Calculated properties

## MnO₇P₂Zn (space group P1̄, no. 2)
HSE results
calculated energy gap: 4.70 eV

## C13H24ClNO (space group P-1)
r2SCAN+rVV10 results
formation energy per atom: -0.22 eV atom⁻¹

## Hf₂N₆Na₃Np (space group C2/m, no. 12)
r2SCAN shifted to the HSE06 gap results
refractive index in the long-wavelength limit: 2.62
high-frequency dielectric constant: 6.88
589 nm refractive index: 3.02
static electronic birefringence: 0.567
birefringence at 589 nm: 0.556
direct-transition absorption onset at α = 1 × 10⁴ cm⁻¹: 2.11 eV

## Ge₂SrY₂ (space group P4/mbm, no. 127)
r²SCAN results
calculated energy gap: 0.00 eV